Simulation summary

B1WC predicts that AgTl2AsS2 (space group I-4m2) (1 GPa) has an atomic volume of 25.9 A^3/atom.